When ordered Cd0.75Mg0.25Te0.5Se0.5 (Pm) is calculated with DFT-PBEsol, the ⟨d_NN⟩ (Mg site, 4-fold coordination) is 2.702 Å.
We ran DFT-PBEsol on Mg3ZnS4 (Cm) and found that its ⟨d_NN⟩ (Mg site, 4-fold coordination) is 2.436 Å.
We ran DFT-r2SCAN on ordered MgSe0.4Te0.6 (Cm) and found that its ⟨d_NN⟩ (Mg site, 4-fold coordination) is 2.709 Å.
When ordered MgTe0.25S0.25Se0.5 (Pm) is calculated with DFT-PBEsol, the ⟨d_NN⟩ (Mg site, 4-fold coordination) is 2.597 Å.